Compound & System & Theory & Remark & Result \\
\hline
Si vacancy with added H near the interface of SiO2 on Si(001) (model 3) & distance from interface 1 into the Si: 3.4 Å & HSE06 & one site in one model; a nearby site is lower; a lower state of another sort isn't counted; includes a wider rearrangement of the stack; its rebonding leaves an atom further out short of a bond; not checked against measurements & passivation energy relative to H$_{2}$ molecules (negative if exothermic) with the Fermi level at Si midgap -0.60 eV \\
an N dangling bond (backed by two Si) with added H near the interface of Si3N4 on the polar faces of Al0.25Ga0.75N & 3.4 Å into the amorphous Si3N4 from interface 2, the N face, (000-1), of Al0.25Ga0.75N against Si3N4 & HSE06 & one site in one model; a lower structure may be missing; not checked against measurements & passivation reaction energy relative to H$_{2}$ molecules, with the Fermi level at Al$_{0.25}$Ga$_{0.75}$N midgap (negative if exothermic) -2.15 eV \\
C_O-H complex near the a-Al$_{2}$O$_{3}$/a-InGaZnO$_{4}$ interface & distance from interface 1 into the amorphous InGaZnO$_{4}$: 2.8 Å & HSE06 & one site in one model; includes a wider rearrangement of the stack; an unsure charge correction; the passivant doesn't stay bonded at the defect; its depth differs with its charge; not checked against measurements & DFT reaction energy of passivation against H$_{2}$ molecules, E$_{F}$ at mid-gap in amorphous InGaZnO$_{4}$ (negative values exothermic) -1.64 eV \\
N_O-H complex near the a-HfO$_{2}$/a-InGaZn$_{4}$O$_{7}$ interface & distance from interface 1 into the amorphous InGaZn$_{4}$O$_{7}$: 0.5 Å & HSE06 & one site in one model; the defect moves or rebonds away from this site; its depth differs with its charge; the passivant doesn't stay bonded at the defect; includes a wider rearrangement of the stack; not checked against measurements & DFT reaction energy of passivation against H$_{2}$ molecules, E$_{F}$ at mid-gap in amorphous InGaZn$_{4}$O$_{7}$ (negative values exothermic) -1.16 eV \\
oxygen vacancy with incorporated hydrogen near the interface between amorphous HfO$_{2}$ and the amorphous InGa$_{3}$Zn$_{2}$O$_{8}$ beneath it & distance from interface 1 into the amorphous HfO$_{2}$: 2.0 Å & r2SCAN & one site in one model; includes a wider rearrangement of the stack; a lower structure may be missing; the passivant doesn't stay bonded at the defect; its depth differs with its charge; not checked against measurements & DFT reaction energy of passivation against H$_{2}$ molecules, E$_{F}$ at mid-gap in amorphous InGa$_{3}$Zn$_{2}$O$_{8}$ (negative values exothermic) -1.48 eV \\
Si on Ga's site with added H near the interface of Al2SiO5 on GaN(0001) & 3.5 Å into the GaN from interface 1, the Ga face, (0001), of GaN against Al2SiO5 & HSE06 & one site in one model; the passivant doesn't stay bonded at the defect; not checked against measurements & passivation reaction energy relative to H$_{2}$ molecules, with the Fermi level at GaN midgap (negative if exothermic) 1.12 eV \\
P_Si + H near the Si$_{4}$O$_{5}$N$_{2}$/Si(001) interface & distance from interface 1 into the Si: 7.7 Å & HISS & one site in one model; not checked against measurements & passivation energy relative to H$_{2}$ molecules (negative if exothermic) with the Fermi level at Si midgap 1.23 eV \\